monoclinic KAuCl4 in #14, n-type carriers | r²SCAN+SOC | absolute Seebeck coefficient S(T = 300 K) at doping level N = 1e+21 cm⁻³: -55 μV/K